* InGaO3 in Cm, -3.6% uniaxial strain along [010]: DFT-r2SCAN hole mass (harmonic mean over directions) 3.857 m_e
* Cd3ZnS3Se in Pm, monoclinic, +2.25% strain along [010], no Poisson relaxation: DFT (LDA) hole mass (harmonic mean over directions) 0.340 m_e, energy relative to the unstrained cell 3.591 meV/atom, uniaxial stress, positive in tension 2.186 GPa